r²SCAN predicts that Pb substituting for V in YVO4 (C2/c) (1 in 4) has a net spin magnetisation per cell of 0.999 μB and a largest atomic spin magnetic moment of 0.181 μB.

r²SCAN gives MnRh5In4 (P4/mmm, no. 123) a magnetic moment of 0.47 μB/atom.

GAM predicts that the (11-20) surface of Cs4KH5 (R-3m) (8.6 Å film) has an electron affinity χ of 0.95 eV.

r2SCAN+SOC gives a (010) slab of YTaN2 (Pnma, no. 62) (4.8-Å-thick slab) a mean density of states in a window of roughly ±0.2 eV centred on EF of 0.513 states/eV per atom.